Simulation summary

DD-RSH-CAM predicts that Ca$_2$HgBr$_6$ (R$\bar{3}$) (against: CdTe) has a theoretical DD-RSH-CAM band gap of 4.88 eV. DD-RSH-CAM predicts that ordered BeTe$_{0.5}$Se$_{0.5}$ (Pna2$_1$) has a theoretical DD-RSH-CAM band gap of 3.75 eV. DD-RSH-CAM predicts that Tl2Cu2SiS4 (Ibam) has a theoretical DD-RSH-CAM band gap of 2.12 eV. DD-RSH-CAM gives InAsO3 (R-3) a theoretical DD-RSH-CAM band gap of 1.35 eV. DD-RSH-CAM gives barium metagermanate (BaGeO$_3$) (R$\bar{3}$) a theoretical DD-RSH-CAM band gap of 6.30 eV. DD-RSH-CAM gives PbSnP$_2$S$_6$ (P2$_1$) a theoretical DD-RSH-CAM band gap of 2.53 eV. DD-RSH-CAM predicts that orthorhombic BeSiN2 (Pna21) has a theoretical DD-RSH-CAM band gap of 7.49 eV. DD-RSH-CAM gives FrSbO$_3$ (R$\bar{3}$) a theoretical DD-RSH-CAM band gap of 6.43 eV.